DFT results

## interstitial O near the interface of SiO2 on 4H-SiC(11-20), 1.1 Å into the 4H-SiC from interface 2, bonded to 2 Si at charge 0, bonded to 2 Si at charge -2
DFT (r2SCAN) results
remark: one site in one model; its rebonding leaves an atom further out short of a bond; the defect moves or rebonds away from this site; its depth differs with its charge; the same calculation in HSE06 missed its lab check
0/-1 trap level above the valence band edge of 4H-SiC: 1.06 eV

## silicon substituted for carbon near the interface of Al<sub>2</sub>O<sub>3</sub> with the (0001) face of 4H-SiC, C-face (000-1) 4H-SiC/Al<sub>2</sub>O<sub>3</sub> interface 2, 0.5 Å into the 4H-SiC, 1O+3Si coordination
TASK results
remark: one site in one model; involves a charge that breaks a bond of the interface's own; the same calculation in HSE06 missed its lab check
0/-2 trap level above the valence band edge of 4H-SiC: 0.99 eV